formula; case; theory; remark; initial-state Zn 1s core-level binding energy shift relative to the Zn average in the defect-free film [eV]; defect-induced initial-state shift in the Zn 1s binding energy of the same atom [eV]
amorphous InGaZnO4; "Zn atom (bonded to 4 O; 2.67 Å from the defect) at interstitial H (charge -1; as a hydroxyl; nearest metals Zn at 2.6 Å, Zn at 2.7 Å, In at 2.7 Å, In at 2.9 Å and Zn at 3.4 Å)"; r²SCAN; "not checked against measurements; a learned potential made the glass; it may ionize in a larger cell; metals trap two of the electrons, and in HSE06 such forms are almost never as stable as charge +1; without the cell's charged background, about 0.2 eV higher per unit of positive charge; with the core hole its sign may differ"; 0.56; 0.07